Calculated properties

We ran PBEsol on MgMnTeO₆ (space group P312, #149) (remark: not the ground state; without LO-TO splitting) and found that its top zone-centre optical mode is 674 cm-1. We ran r2SCAN on Ta₂GaC MAX phase (space group P6₃/mmc, #194) (+0.75% uniaxial strain parallel to [11̄00]) and found that its mean atomic volume is 14 Å³/atom. When In5Al3As5Sb3 (space group R3m) is calculated with PET-OMAD-S (machine-learned potential), the elastic constant C44 is 21.49 GPa, the νH is 0.303, the Vickers hardness HV from an empirical formula is 3.515 GPa, the polycrystalline longitudinal sound velocity is 4.015 km/s, the isotropic aggregate VS is 2.136 km/s and the Debye temperature from elastic constants is 233.0 K. We ran PET-OMat-S (machine-learned potential) on scheelite-type SmAsO₄ ((001) plane strained biaxially by +1.6%) and found that its energy relative to the unstrained structure is 5.102 meV per atom and its average in-plane stress (tensile positive) is 3.933 GPa.